Computed values

formula	symmetry	system	functional	remark	result
CH2CCH2 adsorbed on Si-terminated MnP-type RhSi(011) (axes b < a < c)	-	-	optB88-vdW//rev-vdW-DF2	the same calculation in rev-vdW-DF2 missed its lab check on binding energies	harmonic Gibbs free energy of adsorption at 10 Pa and 200 °C -0.39 eV; harmonic Gibbs free energy of adsorption at 10 Pa and 300 °C -0.11 eV; harmonic Gibbs free energy of adsorption at 10 Pa and 400 °C 0.16 eV
gas-phase reaction Si(NMe2)3(O2CH) → Si(NMe2)3 + O2CH	-	-	a collision-limit estimate on r2SCAN-D4//PBE0-D3(BJ)	not checked against measurements	upper-limit estimate of log10(k_∞ / s⁻¹) at T = 200 °C -32.1; upper-limit estimate of log10(k_∞ / s⁻¹) at T = 300 °C -23.0; upper-limit estimate of log10(k_∞ / s⁻¹) at T = 400 °C -16.6
gaseous PF2Cl	-	name: chlorodifluorophosphine	r2SCAN-D4//ωB97X-D3(BJ)	not checked against measurements	adiabatic ionisation potential (AIP) 10.37 eV; adiabatic electron affinity 0.72 eV; E(neutral) − E(anion) at the anion's equilibrium geometry 3.24 eV
orthorhombic Hf₀.₅Zr₀.₅O₂(100) film on an amorphous SiO₂ substrate	-	Zr atom (bonded to 6 O at 2.04 to 2.25 Å; 2.3 Å from the defect's centre; 1.0 Å into the orthorhombic Hf0.5Zr0.5O2 from the interface) at an O vacancy (charge -1; spin moment 1 μB; 0.3 Å into the orthorhombic Hf0.5Zr0.5O2 from the interface) in a stack	PBEsol ΔSCF on HSE06 geometries	atoms' shifts narrowly missed their lab check; one small model of the interface; the alloy is an ordered stand-in; includes a move of the unpaired electrons, which photoemission may not show	Zr 3d ΔBE, final-state part (with defect minus without, same atom) -0.80 eV
RuAl	Pm-3m	Ga on Ru's site	r2SCAN	not checked against measurements	formation energy relative to the most stable Ga site in the extreme Ru-rich limit, where a native defect has zero formation energy 1.50 eV; formation energy relative to the most stable Ga site in the extreme Al-rich limit, where a native defect has zero formation energy 0.00 eV; formation energy relative to the most stable Ga site, at the midpoint of the chemical potential range 0.55 eV
NaAg₂	No. 227	r2SCAN structure	HSE06	-	specific Sharvin conductance, (001) plane 0.551 ×10¹⁵ S/m²; specific Sharvin conductance, (110) plane 0.542 ×10¹⁵ S/m²; specific Sharvin conductance, (111) plane 0.527 ×10¹⁵ S/m²
free pair of neutral yttrium and rhodium atoms	-	lowest electronic state found, spin-unrestricted	scalar-relativistic Hartree-Fock	unlike r2SCAN's	net number of unpaired electrons at 0.35 Å 2; net number of unpaired electrons at 0.4 Å 0.00; net number of unpaired electrons at 0.45 Å 4; net number of unpaired electrons at 0.7 Å 0.00
ferroelectric o-phase (Pca21) Hf₀.₅Zr₀.₅O₂ (001) layer between two grounded Mo (110) contacts	-	8 cation planes thick, ordered alloy, bcc Mo strained to fit the film, abrupt single-domain model, polarization counted from cubic fluorite, with Ti in place of all the outermost cations at its top interface, polarized away from the top interface, at the interface that the polarization points toward	r2SCAN+rVV10	not checked against measurements	2D density of Zr(film)···Mo(electrode) close contacts 13.9 per nm²; closest Zr(film)···Mo(electrode) contact 2.80 Å; average Zr–Mo contact length (Zr in the film, Mo in the electrode) 3.18 Å
6.25 cat.% La-doped tetragonal HfO₂ (P42/nmc) with 1.56% compensating plus 3.12% uncompensated vacancies on the O sites	-	stress-free, one quasi-random Hf30La2O61 cell	LDA	the same calculation in r2SCAN+rVV10 missed its lab check; the tetragonal cell is distorted, and is tetragonal only on average	mean static dielectric constant at fixed strain 30.7; lowest principal static dielectric constant at constant strain 25.0; intermediate principal value of the clamped static dielectric tensor 29.3; ε_max^S (static, largest principal value) 37.8
amorphous In-Ga-Zn oxide (In:Ga:Zn = 5:1:3)	-	Zn atom (bonded to 4 O; 2.56 Å from the defect) at an O vacancy holding two H (charge +2; as one H on metal and a hydroxyl; the missing O was bonded to 2 In and 1 Zn; nearest metals In at 2.0 Å, In at 2.1 Å, Zn at 2.3 Å, In at 3.2 Å and Zn at 3.3 Å)	LAK on r2SCAN geometries	such values missed their lab check; a learned potential made the glass; the sign means little, as η is near 1	zinc-67 quadrupolar coupling C_Q -22.0 MHz
tricarbonyl(2,3-dimethylbutadiene)ruthenium adsorbed on TiN(111), with a full layer of O in the places of the next N, and H on one O in three	-	coverage 1.08 per nm², intact	r2SCAN+rVV10	an idealized termination	adsorbate charge state from Bader charge analysis (net charge, electron gain negative) 0.03 e; Δφ upon adsorption 0.77 eV
gas-phase reaction AlCpI2 → AlCp + I2	-	-	ωB97M(2)//PBE0-D3(BJ)	the same calculation in ωB97M-V missed its lab check on main-group barriers; the saddle lies below the separated products; the program warned about an electronic state; a bond opens before this saddle, over an unknown barrier	ΔH‡(298 K), single step 285.8 kJ/mol